Computed values

HSE03 gives PtAg3 in Pm-3m a DOS near E<sub>F</sub> (about ±0.2 eV) of 0.261 states/eV per atom and an average Fermi velocity of 10.94 10⁵ m/s.
r2SCAN predicts that Sc<sub>4</sub>RhGa<sub>3</sub>(110) in P4/mmm (film thickness 4.7 Å) has a DOS near E<sub>F</sub> (about ±0.2 eV) of 0.990 states/eV per atom.
r2SCAN+SOC gives Ta<sub>3</sub>As(100) in I-4 (film thickness 12.9 Å) a DOS near E<sub>F</sub> (about ±0.2 eV) of 0.627 states/eV per atom.
r2SCAN+SOC predicts that InSn<sub>3</sub>Se<sub>4</sub>(110) in P4/mmm (film thickness 14.8 Å) (remark: doubtful: the k-mesh, or the interpolation on it, may be too coarse) has a DOS near E<sub>F</sub> (about ±0.2 eV) of 0.230 states/eV per atom.
optPBE-vdW predicts that Nb<sub>3</sub>MoRu(010) in Cmcm (film thickness 16.1 Å) has a DOS near E<sub>F</sub> (about ±0.2 eV) of 0.905 states/eV per atom.
HISS+SOC gives Ta<sub>4</sub>NbC<sub>4</sub>(001) in I4/m (film thickness 8.9 Å) (remark: doubtful) a DOS near E<sub>F</sub> (about ±0.2 eV) of 0.267 states/eV per atom.
LDA predicts that Mg<sub>3</sub>VRh<sub>4</sub> in P4/mmm has a DOS near E<sub>F</sub> (about ±0.2 eV) of 0.653 states/eV per atom and a highest spin magnetic moment among all atomic sites of 0.000 μ_B.
LDA predicts that Zr<sub>4</sub>RuAlC<sub>2</sub>(11-20) in P-6m2 (film thickness 6.5 Å) (remark: doubtful) has a DOS near E<sub>F</sub> (about ±0.2 eV) of 0.627 states/eV per atom.
HSE06 predicts that a (001) film of Sc2GaSn3 (about 8 Å thick (on the ordered crystal's own axes)) (remark: doubtful) has a DOS near E<sub>F</sub> (about ±0.2 eV) of 0.612 states/eV per atom.
r2SCAN gives RhIn<sub>2</sub>(311) in Fm-3m (film thickness 11.4 Å) (remark: doubtful) a DOS near E<sub>F</sub> (about ±0.2 eV) of 0.534 states/eV per atom.
WC gives a (10-10) slab of kotulskite (PdTe) in P6<sub>3</sub>/mmc (film thickness 3.6 Å) a DOS near E<sub>F</sub> (about ±0.2 eV) of 0.614 states/eV per atom.
MS-B86bl gives Sc<sub>2</sub>GeTe(11-20) in R3m (film thickness 9.9 Å) a DOS near E<sub>F</sub> (about ±0.2 eV) of 0.423 states/eV per atom.
HSE06 predicts that Ba<sub>6</sub>NO<sub>3</sub>F<sub>2</sub>(010) in C2/m (film thickness 5.9 Å) has a DOS near E<sub>F</sub> (about ±0.2 eV) of 0.314 states/eV per atom.
PBEsol gives InAu<sub>2</sub>Sb(11-20) in R-3m (film thickness 8.3 Å) a DOS near E<sub>F</sub> (about ±0.2 eV) of 0.440 states/eV per atom.
HSE06 predicts that Pd<sub>4</sub>Cu<sub>3</sub>Sn<sub>2</sub> in C2/m has a DOS near E<sub>F</sub> (about ±0.2 eV) of 0.229 states/eV per atom.
BEEF-vdW predicts that the (100) surface of Fe2CoPt in I-4m2 (3.6 Å film) has a DOS near E<sub>F</sub> (about ±0.2 eV) of 0.971 states/eV per atom, a DOS spin polarization near E<sub>F</sub> of -61.11 % and a highest spin magnetic moment among all atomic sites of 2.944 μ_B.
HSE06 gives YCoGe<sub>2</sub>(001) in Cmcm (film thickness 4.1 Å) a DOS near E<sub>F</sub> (about ±0.2 eV) of 0.550 states/eV per atom.
vdW-DF-C09 predicts that the (100) surface of Y2RuF2 in I4/mmm (7.0 Å film) has a DOS near E<sub>F</sub> (about ±0.2 eV) of 0.184 states/eV per atom.
PBEsol gives the (001) surface of ScAu2Si in Cmcm (10.4 Å film) a DOS near E<sub>F</sub> (about ±0.2 eV) of 0.558 states/eV per atom.
r2SCAN predicts that TiIn<sub>3</sub>(100) in I4/mmm (film thickness 6.2 Å) (remark: doubtful) has a DOS near E<sub>F</sub> (about ±0.2 eV) of 0.940 states/eV per atom.
r2SCAN+SOC gives TaNb<sub>2</sub>W<sub>2</sub>Mo in Amm2 a DOS near E<sub>F</sub> (about ±0.2 eV) of 0.629 states/eV per atom.
r2SCAN predicts that TiAu<sub>2</sub>Cu(110) in P4/mmm (film thickness 8.4 Å) has a DOS near E<sub>F</sub> (about ±0.2 eV) of 0.557 states/eV per atom, a DOS spin polarization near E<sub>F</sub> of 19.88 % and a highest spin magnetic moment among all atomic sites of 1.069 μ_B.
WC gives TaNbCrRu(110) in P4mm (film thickness 10.9 Å) a DOS near E<sub>F</sub> (about ±0.2 eV) of 1.010 states/eV per atom.
vdW-DF-C09 gives CaAu<sub>2</sub>Zn<sub>5</sub> in Immm a DOS near E<sub>F</sub> (about ±0.2 eV) of 0.375 states/eV per atom.
PBEsol gives LaTiAlGe<sub>2</sub>(100) in I-4m2 (film thickness 8.1 Å) a DOS near E<sub>F</sub> (about ±0.2 eV) of 0.818 states/eV per atom.
PBEsol predicts that CaAuInGa in C2/m has a DOS near E<sub>F</sub> (about ±0.2 eV) of 0.315 states/eV per atom, a VRH shear modulus G of 39.39 GPa, a Hill Young's modulus E<sub>H</sub> of 99.39 GPa, a ν (Hill average) of 0.262, a longitudinal sound speed in the polycrystalline material of 3.836 km s⁻¹ and an isotropic aggregate V<sub>S</sub> of 2.179 km s⁻¹.
optB88-vdW predicts that Cu3Au-type TiIr<sub>3</sub>(111) (film thickness 11.1 Å) has a DOS near E<sub>F</sub> (about ±0.2 eV) of 1.031 states/eV per atom.
PBEsol gives YNiZn<sub>3</sub>(010) in P2<sub>1</sub>/m (film thickness 4.0 Å) a DOS near E<sub>F</sub> (about ±0.2 eV) of 0.579 states/eV per atom.
PBEsol predicts that the (010) surface of AuAg4Sn in Amm2 (9.2 Å film) has a DOS near E<sub>F</sub> (about ±0.2 eV) of 0.355 states/eV per atom.
PBEsol predicts that Ta<sub>2</sub>Rh<sub>3</sub>(010) in Fdd2 (film thickness 13.1 Å) has a DOS near E<sub>F</sub> (about ±0.2 eV) of 0.910 states/eV per atom.
PBEsol gives Au<sub>2</sub>Cu<sub>2</sub>Sn<sub>3</sub>Bi(11-20) in P3m1 (film thickness 10.7 Å) a DOS near E<sub>F</sub> (about ±0.2 eV) of 0.474 states/eV per atom.
r2SCAN predicts that 4H hexagonal Ag(10-11) (film thickness 9.0 Å) has a DOS near E<sub>F</sub> (about ±0.2 eV) of 0.290 states/eV per atom.